ScAu₂ (I4/mmm) by r2SCAN -> interband ε_2 at 3 eV 9.6, interband ε_2 at 5 eV 11